Computed values

Experimentally, WO3 (P21/c) has a smallest direct gap of 3.5 eV (direct optical gap, photoelectrochemical). When WO₃ (tungstia) (space group Pm3̄m) is calculated with DD-PBE0, the theoretical smallest direct gap is 2.591 eV.

We ran vdW-DF3-opt2 on Al₄NP₃ (space group P3m1) and found that its theoretical smallest direct gap is 0.414 eV.

We ran HSE06 hybrid DFT on LiScRhAs (space group F4̄3m) and found that its theoretical smallest direct gap is 1.142 eV and its hole eff. mass (directional harmonic avg.) is 0.251 mₑ.

When InAlBAs₃ (space group Pmn2₁) (keeping the InAlBP₃ lattice) is calculated with HSE06 hybrid DFT, the theoretical smallest direct gap is 0.770 eV.

We ran HSE06 hybrid DFT on CaBi₂TiO₆ (space group R3) (under 6 GPa) and found that its theoretical smallest direct gap is 4.037 eV.

Experiment gives unstrained Ga2S3 (Cc) a band gap of 3.2 eV. We ran GGA-PBEsol on monoclinic digallium trisulfide (space group Cc) ([010] axis strained uniaxially by -1.5%) and found that its theoretical smallest direct gap is 1.755 eV.

When CsRbOsO₂F₄ (space group Cm) (+3% equibiaxial strain in (001)) is calculated with HSE06 hybrid DFT, the theoretical smallest direct gap is 3.218 eV.

In the lab, unstrained Ga2O3 (β, C2/m) shows a smallest direct gap of 4.9 eV (ARPES). We ran rev-vdW-DF2 on Rh2O3(II)-type gallium sesquioxide ([001] axis strained uniaxially by -1%) and found that its theoretical smallest direct gap is 2.675 eV.

We ran LC-ωPBE on Na₃OI (space group Pm3̄m) and found that its theoretical smallest direct gap is 8.706 eV.

We ran HSE06 hybrid DFT on CaTl₂I₄ (space group C2/m) (under 3 GPa) and found that its theoretical smallest direct gap is 3.309 eV.

We ran evGW@r²SCAN on ZnGa2ZrN4 (space group I-4) and found that its theoretical smallest direct gap is 4.351 eV.

We ran HSE06 hybrid DFT on CoBiS (space group Pmn21) (remark: doubtful) and found that its theoretical smallest direct gap is 0.536 eV.

When K2CN2 (space group C2/m) is calculated with r²SCAN0, the theoretical smallest direct gap is 5.639 eV.

Experimentally, BeO (bromellite, P63mc) at ambient pressure has a band gap of 10.2 eV. We ran HSEsol on beta-beryllium monoxide (under 2.5 GPa) and found that its theoretical smallest direct gap is 9.091 eV.

When Na₂InGaH₄ (space group Amm2) ([001] axis strained uniaxially by +2.4%) is calculated with SOGGA11, the theoretical smallest direct gap is 1.203 eV.

When Ga₃AlPAs₃ (space group Pmm2) (+0.5% equibiaxial strain in (001)) is calculated with HSE06 hybrid DFT, the theoretical smallest direct gap is 1.897 eV.

We ran HSE06 hybrid DFT on SnZnS2 (space group R3m) (+0.75% biaxial strain in the (0001) plane) and found that its theoretical smallest direct gap is 1.723 eV.

We ran WC on Al₄GaN₅ (space group Immm) (-2.4% equibiaxial strain in (001)) and found that its theoretical smallest direct gap is 3.133 eV.

When CsAgSnCl₆ (space group P312) is calculated with r²SCAN0, the theoretical smallest direct gap is 4.375 eV.

We ran SCAN on LiScPtSi (space group F4̄3m) (-1% equibiaxial strain in (001)) and found that its theoretical smallest direct gap is 1.770 eV.

When Mg₂YBiO₆ (space group R3) is calculated with HSE06 hybrid DFT, the theoretical smallest direct gap is 3.509 eV.

We ran SCAN0 on Na₂ZnSiS₂Se₂ (space group Fmm2) (-1.2% equibiaxial strain in (010)) and found that its theoretical smallest direct gap is 3.459 eV.

Experimentally, unstrained SnS2 (CdI2 type (C6), P-3m1) has a smallest direct gap of 2.88 eV (direct transition, optical absorption). We ran RS-DDH on 2H-stannic sulfide (space group P3̄m1) (shear strain of +2.25% between the [11̄00] and [0001] directions) and found that its theoretical smallest direct gap is 2.761 eV.

Measurements on Cd0.75Hg0.25Te (alloy, F-43m) find an optical gap of 1.03 eV (film, electrodeposited, annealed at 300 C, optical absorption). When HgCd₃Te₄ (space group I4̄2m) is calculated with HSE06 hybrid DFT, the theoretical smallest direct gap is 1.083 eV.

When SnPb₂O₄ (space group P1) is calculated with rVV10, the theoretical smallest direct gap is 1.904 eV.

As measured, unstrained CuGaS2 (chalcopyrite, I-42d) has a band gap of 2.4 eV (direct). We ran GLLB-SC on chalcopyrite copper thiogallate (space group I4̄2d) (under biaxial strain of +1.5% in the (001) plane, other dimensions fixed) and found that its theoretical smallest direct gap is 2.022 eV.

We ran RS-DDH on NaGaO₂ (sodium metagallate) (space group I4̄2d) (-1% equibiaxial strain in (100)) and found that its theoretical smallest direct gap is 5.998 eV.

When monoclinic barium bismuth oxide (space group C2/m) (-2% equibiaxial strain in (001)) is calculated with HSE06 hybrid DFT, the theoretical smallest direct gap is 1.793 eV.

When ScInAlN3 (space group P3m1) (-1.5% uniaxial strain along [1-100]) is calculated with HSE06 hybrid DFT, the theoretical smallest direct gap is 3.406 eV.

We ran HISS+SOC on HfPt₃S₈ (space group P3̄m1) (-1.5% equibiaxial strain in (0001)) and found that its theoretical smallest direct gap is 2.311 eV.

When Li2BaTiO4 (space group I-42m) is calculated with HSE06 hybrid DFT, the theoretical smallest direct gap is 6.322 eV.

When Zn₄SSeTe₂ (space group Cm) ([010] axis strained uniaxially by +3%) is calculated with N12, the theoretical smallest direct gap is 0.517 eV.